Calculated properties

compound	symmetry	experiment	method	remark	computed energy gap [eV]
tetragonal Zn₂CdMg₂Te₅	I-4m2	-	DD-RSH-CAM with spin-orbit coupling	-	2.59
rhombohedral Sr₃As₂O₈	R-3m	-	HSE06 hybrid DFT	-	6.23
rhombohedral BiSb₃Se₆	R3m	-	HSE06+D3	-	0.19
ZnTaO3	P-31m	-	HSEsol	-	2.40
Ba2SiTe4	P21/m	-	HSE06 hybrid DFT	-	1.86
scheelite-type YAsO₄	I4₁/a	-	DD-RSH-CAM with spin-orbit coupling	-	7.82
Gd2SnI2	R-3m	-	HSE06 hybrid DFT	-	0.28
γ-In₂Se₃	-	band gap = 1.81 eV (γ)	HSE06 hybrid DFT	-	1.98
tetragonal VTaO₄	I4₁md	-	HSE06 hybrid DFT	-	2.75
monoclinic TiBa₂O₄	-	-	G0W0 with spin-orbit coupling	-	6.41
tetragonal AlHg₂AgS₄	I-42m	-	r2SCAN+rVV10	-	0.87
Bi5Ga2O12	C2/m	-	r2SCAN meta-GGA	-	0.00
cubic SmKB₁₂	Fm-3m	-	DFT (PBEsol)	4f levels left out	0.00
tetragonal Bi₂Cd₂Na	P4/nmm	-	r2SCAN+rVV10	-	0.00
tetragonal Ta₂AlO₆	P4₂/mnm	-	r2SCAN0	-	2.52
cubic Na₂SO₄	Fd-3m	-	r2SCAN meta-GGA	-	5.47